DFT results

Task: estimate the r²SCAN result for a-SiO₂ of ordinary density, built by bond switching, containing one interstitial Ca atom (q = 0, average of the lowest-energy sites of the cells) (remark: this method missed its lab check; the glass is a bond-switching model).
Answer: d_min(Ca–X), X = any neighbouring atom 2.09 Å